AgZn₂GaSe₄ in No. 121, neutral Se monovacancy, Se-rich regime by r²SCAN+rVV10 -> formation energy 2.79 eV
GdBi2AuO6 in P2/m, neutral O vacancy, O-rich by r2SCAN -> formation energy 1.57 eV
AgNbSe₃ in No. 63, neutral Se monovacancy, Se-rich regime by r2SCAN -> formation energy 1.42 eV
Ba₂CuFeO₅ in No. 47, neutral O monovacancy, O-rich regime by r²SCAN+U -> formation energy 1.10 eV
CsSb₂Se₄ in No. 2, neutral Se monovacancy, Se-rich regime by r²SCAN+rVV10 -> formation energy 0.72 eV
Sr2MnFeO6 in P3m1, neutral O vacancy, O-rich by r²SCAN+U -> formation energy 1.48 eV
scheelite-type silver pertechnetate, neutral Ag monovacancy, Ag-rich regime by r2SCAN -> formation energy 1.80 eV
Tl₂PdCl₄ in No. 123, neutral Cl monovacancy, Cl-rich regime by r²SCAN+rVV10 -> formation energy 2.54 eV
PdTa₂S₆ in No. 12, neutral S monovacancy, S-rich regime by r²SCAN+rVV10 -> formation energy 1.97 eV
KAgO in No. 139, neutral Ag monovacancy, Ag-rich regime by r2SCAN -> formation energy 1.59 eV
perovskite lanthanum indate, neutral In monovacancy, In-rich regime by r2SCAN -> formation energy 8.44 eV
stannite-type CuZn₂GaSe₄, neutral Se monovacancy, Se-rich regime by r²SCAN+rVV10 -> formation energy 3.44 eV
LiSi11BO24 in P1, neutral Li vacancy, Li-rich by r2SCAN -> formation energy 4.48 eV
KNi₂MnO₆ in No. 148, neutral O monovacancy, O-rich regime by r²SCAN+U -> formation energy 2.09 eV
AlVO4 in P-1, neutral O vacancy, O-rich by r2SCAN -> formation energy 4.19 eV
Ba2NiMnO6 in P-3m1, neutral O vacancy, O-rich by r²SCAN+U -> formation energy 2.21 eV
CrVO₅ in No. 8, neutral O monovacancy, O-rich regime by r2SCAN -> formation energy 1.73 eV
Ba2CdAs2 in Cmc21, neutral Cd vacancy, Cd-rich by r2SCAN -> formation energy 2.12 eV
alpha-sodium aluminate, neutral Al monovacancy, Al-rich regime by r2SCAN -> formation energy 12.67 eV
BaFeO₃ in No. 160, neutral O monovacancy, O-rich regime by r²SCAN+U -> formation energy 0.91 eV
hexagonal barium cobaltite, neutral O monovacancy, O-rich regime by r²SCAN+U -> formation energy 1.81 eV
Al₅Ge₂O₄(AsO₄)₅ in No. 1, neutral O monovacancy, O-rich regime by r2SCAN -> formation energy 2.04 eV
tetragonal PbVO₃, neutral O monovacancy, O-rich regime by r²SCAN+U -> formation energy 4.47 eV
PdHf₂S₆ in No. 164, neutral S monovacancy, S-rich regime by r²SCAN+rVV10 -> formation energy 1.48 eV